DFT-r2SCAN predicts that Be3Hg2Se3Te2 in Cm, #8 has a formation energy of -0.5 eV per atom.